GeTa2V3 (P6_3/mmc, No. 194) by DFT (r2SCAN) -> interband part of Im ε(ω) at a photon energy of 3 eV 16, interband part of Im ε(ω) at a photon energy of 5 eV 12
Rh5Zn2Sn (I4/mmm) by DFT (r2SCAN) -> interband part of Im ε(ω) at a photon energy of 0.5 eV 59, interband part of Im ε(ω) at a photon energy of 0.75 eV 56, interband part of Im ε(ω) at a photon energy of 1 eV 63, interband part of Im ε(ω) at a photon energy of 1.25 eV 54, interband part of Im ε(ω) at a photon energy of 1.5 eV 43, interband part of Im ε(ω) at a photon energy of 2 eV 27
LaMg2Ni2 (I4/mmm, No. 139) by DFT (r2SCAN) -> interband part of Im ε(ω) at a photon energy of 0.5 eV 112, interband part of Im ε(ω) at a photon energy of 0.75 eV 48, interband part of Im ε(ω) at a photon energy of 1 eV 22, interband part of Im ε(ω) at a photon energy of 1.25 eV 23, interband part of Im ε(ω) at a photon energy of 1.5 eV 25, interband part of Im ε(ω) at a photon energy of 2 eV 20
Nb2Ru3Zn2 (C2/m, No. 12) by DFT (r2SCAN) -> interband part of Im ε(ω) at a photon energy of 3 eV 34, interband part of Im ε(ω) at a photon energy of 5 eV 12
Al3Pd4Sr2 (Cmce, No. 64) by DFT (r2SCAN) -> interband part of Im ε(ω) at a photon energy of 0.5 eV 99, interband part of Im ε(ω) at a photon energy of 0.75 eV 62, interband part of Im ε(ω) at a photon energy of 1 eV 33, interband part of Im ε(ω) at a photon energy of 1.25 eV 23, interband part of Im ε(ω) at a photon energy of 1.5 eV 19, interband part of Im ε(ω) at a photon energy of 2 eV 12
ordered W0.75Mo0.25 (Immm, No. 71) by DFT (r2SCAN) -> interband part of Im ε(ω) at a photon energy of 0.5 eV 21, interband part of Im ε(ω) at a photon energy of 0.75 eV 27, interband part of Im ε(ω) at a photon energy of 1 eV 20, interband part of Im ε(ω) at a photon energy of 1.25 eV 18, interband part of Im ε(ω) at a photon energy of 1.5 eV 19, interband part of Im ε(ω) at a photon energy of 2 eV 26
AgGaSr (P-6m2, No. 187) by DFT (r2SCAN) -> interband part of Im ε(ω) at a photon energy of 0.5 eV 31, interband part of Im ε(ω) at a photon energy of 0.75 eV 11, interband part of Im ε(ω) at a photon energy of 1 eV 17, interband part of Im ε(ω) at a photon energy of 1.25 eV 30, interband part of Im ε(ω) at a photon energy of 1.5 eV 16, interband part of Im ε(ω) at a photon energy of 2 eV 6.6
Al2CoY (Cmcm, No. 63) by DFT (r2SCAN) -> interband part of Im ε(ω) at a photon energy of 0.5 eV 48, interband part of Im ε(ω) at a photon energy of 0.75 eV 37, interband part of Im ε(ω) at a photon energy of 1 eV 26, interband part of Im ε(ω) at a photon energy of 1.25 eV 20, interband part of Im ε(ω) at a photon energy of 1.5 eV 20, interband part of Im ε(ω) at a photon energy of 2 eV 18
Bi2SbSe3Y6 (C2/m, No. 12) by r2SCAN+rVV10 -> interband part of Im ε(ω) at a photon energy of 3 eV 10, interband part of Im ε(ω) at a photon energy of 5 eV 9.5
Mg2Ni3In2 (R-3m) by DFT (r2SCAN) -> interband part of Im ε(ω) at a photon energy of 0.5 eV 38, interband part of Im ε(ω) at a photon energy of 0.75 eV 57, interband part of Im ε(ω) at a photon energy of 1 eV 38, interband part of Im ε(ω) at a photon energy of 1.25 eV 24, interband part of Im ε(ω) at a photon energy of 1.5 eV 19, interband part of Im ε(ω) at a photon energy of 2 eV 11
ordered Ta0.25Nb0.75Mo2 (Immm, No. 71) by DFT (r2SCAN) -> interband part of Im ε(ω) at a photon energy of 3 eV 23, interband part of Im ε(ω) at a photon energy of 5 eV 20
AlFe2Ge (Pm-3m, No. 221) by DFT (r2SCAN) -> interband part of Im ε(ω) at a photon energy of 3 eV 10, interband part of Im ε(ω) at a photon energy of 5 eV 9.8
Hf2MgRh4Zr (R-3m, No. 166) by DFT (r2SCAN) -> interband part of Im ε(ω) at a photon energy of 0.5 eV 46, interband part of Im ε(ω) at a photon energy of 0.75 eV 24, interband part of Im ε(ω) at a photon energy of 1 eV 15, interband part of Im ε(ω) at a photon energy of 1.25 eV 14, interband part of Im ε(ω) at a photon energy of 1.5 eV 14, interband part of Im ε(ω) at a photon energy of 2 eV 9.6
AuMg5Rh4 (P4/mmm, No. 123) by DFT (r2SCAN) -> interband part of Im ε(ω) at a photon energy of 0.5 eV 67, interband part of Im ε(ω) at a photon energy of 0.75 eV 37, interband part of Im ε(ω) at a photon energy of 1 eV 26, interband part of Im ε(ω) at a photon energy of 1.25 eV 19, interband part of Im ε(ω) at a photon energy of 1.5 eV 19, interband part of Im ε(ω) at a photon energy of 2 eV 14
CuIn2La8 (C2/m, No. 12) by DFT (r2SCAN) -> interband part of Im ε(ω) at a photon energy of 0.5 eV 84, interband part of Im ε(ω) at a photon energy of 0.75 eV 58, interband part of Im ε(ω) at a photon energy of 1 eV 45, interband part of Im ε(ω) at a photon energy of 1.25 eV 38, interband part of Im ε(ω) at a photon energy of 1.5 eV 34, interband part of Im ε(ω) at a photon energy of 2 eV 24
Ga2InLaPd2 (P-3m1, No. 164) by DFT (r2SCAN) -> interband part of Im ε(ω) at a photon energy of 0.5 eV 52, interband part of Im ε(ω) at a photon energy of 0.75 eV 40, interband part of Im ε(ω) at a photon energy of 1 eV 23, interband part of Im ε(ω) at a photon energy of 1.25 eV 19, interband part of Im ε(ω) at a photon energy of 1.5 eV 15, interband part of Im ε(ω) at a photon energy of 2 eV 13
CuPt5Rh4 (P4/mmm, No. 123) by DFT (r2SCAN) -> interband part of Im ε(ω) at a photon energy of 0.5 eV 245, interband part of Im ε(ω) at a photon energy of 0.75 eV 108, interband part of Im ε(ω) at a photon energy of 1 eV 62, interband part of Im ε(ω) at a photon energy of 1.25 eV 43, interband part of Im ε(ω) at a photon energy of 1.5 eV 36, interband part of Im ε(ω) at a photon energy of 2 eV 24
NiGa4 (Im-3m) by DFT (r2SCAN) -> interband part of Im ε(ω) at a photon energy of 3 eV 13, interband part of Im ε(ω) at a photon energy of 5 eV 5.8
CaGaPtSr (Amm2, No. 38) by DFT (r2SCAN) -> interband part of Im ε(ω) at a photon energy of 3 eV 7.0, interband part of Im ε(ω) at a photon energy of 5 eV 4.5
Si6TiW2 (C222, No. 21) by DFT (r2SCAN) -> interband part of Im ε(ω) at a photon energy of 3 eV 19, interband part of Im ε(ω) at a photon energy of 5 eV 24
Ge3Ir2Tb3 (Cmcm, No. 63) by DFT (r2SCAN) -> interband part of Im ε(ω) at a photon energy of 3 eV 13, interband part of Im ε(ω) at a photon energy of 5 eV 9.2
N4ZnZr8 (I4/m, No. 87) by DFT (r2SCAN) -> interband part of Im ε(ω) at a photon energy of 0.5 eV 46, interband part of Im ε(ω) at a photon energy of 0.75 eV 39, interband part of Im ε(ω) at a photon energy of 1 eV 36, interband part of Im ε(ω) at a photon energy of 1.25 eV 31, interband part of Im ε(ω) at a photon energy of 1.5 eV 23, interband part of Im ε(ω) at a photon energy of 2 eV 18
BaRhSb2 (Cmcm) by r2SCAN+rVV10 -> interband part of Im ε(ω) at a photon energy of 3 eV 7.9, interband part of Im ε(ω) at a photon energy of 5 eV 8.7
LaCeSi (I4/mmm) by DFT (r2SCAN) -> interband part of Im ε(ω) at a photon energy of 3 eV 12, interband part of Im ε(ω) at a photon energy of 5 eV 7.8
GeMg2Sc (P4/mmm, No. 123) by DFT (r2SCAN) -> interband part of Im ε(ω) at a photon energy of 3 eV 15, interband part of Im ε(ω) at a photon energy of 5 eV 10
Al3Cu2IrY3 (P-62m, No. 189) by DFT (r2SCAN) -> interband part of Im ε(ω) at a photon energy of 0.5 eV 70, interband part of Im ε(ω) at a photon energy of 0.75 eV 46, interband part of Im ε(ω) at a photon energy of 1 eV 31, interband part of Im ε(ω) at a photon energy of 1.25 eV 17, interband part of Im ε(ω) at a photon energy of 1.5 eV 11, interband part of Im ε(ω) at a photon energy of 2 eV 14
Cr3V (Immm, No. 71) by DFT (r2SCAN) -> interband part of Im ε(ω) at a photon energy of 0.5 eV 18, interband part of Im ε(ω) at a photon energy of 0.75 eV 7.5, interband part of Im ε(ω) at a photon energy of 1 eV 8.8, interband part of Im ε(ω) at a photon energy of 1.25 eV 8.8, interband part of Im ε(ω) at a photon energy of 1.5 eV 13, interband part of Im ε(ω) at a photon energy of 2 eV 32
CNZr6 (P-31c, No. 163) by DFT (r2SCAN) -> interband part of Im ε(ω) at a photon energy of 0.5 eV 59, interband part of Im ε(ω) at a photon energy of 0.75 eV 45, interband part of Im ε(ω) at a photon energy of 1 eV 30, interband part of Im ε(ω) at a photon energy of 1.25 eV 25, interband part of Im ε(ω) at a photon energy of 1.5 eV 21, interband part of Im ε(ω) at a photon energy of 2 eV 21
HfMoNb (Imma, No. 74) by DFT (r2SCAN) -> interband part of Im ε(ω) at a photon energy of 3 eV 19, interband part of Im ε(ω) at a photon energy of 5 eV 9.0
Ir2RuZr (P4/mmm, No. 123) by DFT (r2SCAN) -> interband part of Im ε(ω) at a photon energy of 3 eV 19, interband part of Im ε(ω) at a photon energy of 5 eV 13
AuCu3Sc4 (Pmmm, No. 47) by DFT (r2SCAN) -> interband part of Im ε(ω) at a photon energy of 3 eV 7.5, interband part of Im ε(ω) at a photon energy of 5 eV 9.4
La5Sn11 (Immm) by DFT (r2SCAN) -> interband part of Im ε(ω) at a photon energy of 0.5 eV 73, interband part of Im ε(ω) at a photon energy of 0.75 eV 49, interband part of Im ε(ω) at a photon energy of 1 eV 40, interband part of Im ε(ω) at a photon energy of 1.25 eV 31, interband part of Im ε(ω) at a photon energy of 1.5 eV 26, interband part of Im ε(ω) at a photon energy of 2 eV 19